Calculated properties

formula & space group & system & method & remark & result \\
\hline
CHCHCHO(ads) → CCHCHO(ads) + H(ads) on the Cu(111) surface & - & - & rev-vdW-DF2 & - & d$_{TS}$(C-H), breaking bond 1.74 angstrom; abs(ν$_{imag}$) at the TS, rigid slab 874 1/cm; net atomic Bader charges summed over the adsorbate in the transition state -0.81 e; ZPE(TS) − ZPE(reactant state) -0.16 eV \\
the gas-phase dissociative ionization e⁻ + SiH(NiPr2) → SiH⁺ + NiPr2 + 2 e⁻ & - & - & PBE0-D3(BJ)//ωB97X-D3(BJ) & not checked against measurements & E$_{th}$ (thermochemical, 0 K) 11.97 eV \\
glassy InGaZnO$_4$ & - & In atom (bonded to 6 O; 3.46 Å from the defect) at interstitial H (charge -1; as H on metal; nearest metals Zn at 1.6 Å, In at 2.1 Å, Zn at 2.8 Å, In at 3.0 Å and Ga at 3.3 Å) & r2SCAN meta-GGA & not checked against measurements; a learned potential made the glass; usually not the lowest form at this charge; without the cell's charged background, about 0.2 eV higher per unit of positive charge; with the core hole its sign may differ & initial-state In 1s core-level binding energy shift relative to the In average in the defect-free film 0.08 eV; defect-induced initial-state shift in the In 1s binding energy of the same atom -0.02 eV \\
gas-phase dissociative ionization e⁻ + MoCl3(OiPr) → MoCl3 + OiPr⁺ (rearranged) + 2 e⁻ & - & - & r2SCAN-D4//ωB97X-D3(BJ) & not checked against measurements & E$_{th}$ (thermochemical, 0 K) 9.17 eV \\
wurtzite-structure Al$_{0.83}$Sc$_{0.17}$N with 16.7% of its cation sites occupied by Gd & - & stress-free, Al$_{32}$Sc$_8$Gd$_8$N$_{48}$ SQS supercell, one configuration, monodomain & HSE06 hybrid DFT & not checked against measurements & stiffness tensor element c$_{11}$ 271 GPa; stiffness tensor element c$_{12}$ 138 GPa; stiffness tensor element c$_{13}$ 123 GPa; stiffness tensor element c$_{33}$ 230 GPa; stiffness tensor element c$_{44}$ 86 GPa \\
Cs3Cu8Se6 & C2/m & r2SCAN structure, axes b < c < a & r2SCAN + spin-orbit coupling & - & resistivity-mean free path product ρλ in the constant-λ approximation (from the orientationally averaged conductivity) 61.4 ×10⁻¹⁶ Ω m² \\
gas-phase dissociation ZnMe(OiPr) → ZnMe + OiPr & - & - & B2GP-PLYP-D3(BJ)//ωB97X-D3(BJ) & not checked against measurements & BDE(0 K) 3.86 eV \\
an isolated pair of neutral Ga and Tc atoms & - & lowest electronic state found, head-on collision, by centre-of-mass energy & scalar-relativistic r2SCAN & not checked against measurements; r2SCAN's free Tc atom has a configuration that isn't the lowest in CCSD(T) & minimum interatomic separation R$_{min}$ in a collision at 1 eV 1.825 angstrom; minimum interatomic separation R$_{min}$ in a collision at 3 eV 1.736 angstrom; minimum interatomic separation R$_{min}$ in a collision at 10 eV 1.566 angstrom; minimum interatomic separation R$_{min}$ in a collision at 30 eV 1.347 angstrom; minimum interatomic separation R$_{min}$ in a collision at 100 eV 1.077 angstrom \\
Hf$_{0.5}$Zr$_{0.5}$O$_2$ with the monoclinic P21/c structure, Dy acceptors on 6.25% of the cation sublattice, O-site vacancies (1.56%) providing charge compensation & - & zero pressure, one Hf$_{15}$Zr$_{15}$Dy$_2$O$_{63}$ SQS & r2SCAN+rVV10 & - & effective coordination number of O 3.4; average bond length of O 2.137 angstrom \\
a-SiO$_2$ slab with 4.1 surface OH per nm² & - & reaction O-[C5H13O2Si]* + Hf(MeCp)2Me(OMe) → O-Hf(MeCp)2(OMe)* + [C5H13O2Si]Me (Hf(MeCp)2Me(OMe) = methoxo(methyl)bis(methylcyclopentadienyl)hafnium) at a full inhibitor layer of trimethoxy(propyl)silane (bound by Si(nPr)(OMe)3 + H* → SiC5H13O2* + CH4O; 2.8 per nm²), less one molecule per cell,, surface cell area 1.45 nm² & optB88-vdW//r2SCAN+rVV10 & not checked against measurements; a spectator ligand has slipped on or left its metal; an unconfirmed saddle; one patch of a glass that a learned potential made; the slab has a lower form & apparent barrier (transition state vs. separated reactants) 1.22 eV; E$_a$ from the adsorbed state 2.42 eV \\
previously adsorbate-free (110) face of InP loaded with 6.1 HF per square nanometer & - & removal of one surface atom as InF3(g), 1.47 nm² supercell & RPBE//r2SCAN+rVV10 & not checked against measurements; an upper bound & removal energy at the easiest site found, with any ligands taken from the surface 3.00 eV \\
amorphous InGaZnO_x (In/Ga/Zn molar ratio 5/1/3) & - & In atom (bonded to 5 O; 3.00 Å from the defect) at interstitial H (charge -1; as a hydroxyl; nearest metals Zn at 2.7 Å, In at 2.8 Å, In at 2.8 Å, In at 2.8 Å and Zn at 2.9 Å) & LAK on r2SCAN geometries & such values missed their lab check, which had only other elements; a learned potential made the glass; it may ionize in a larger cell; metals trap two of the electrons, and in HSE06 such forms are almost never as stable as charge +1; includes a lasting rearrangement of the glass & ¹¹⁵In quadrupolar coupling constant C_Q -158 MHz \\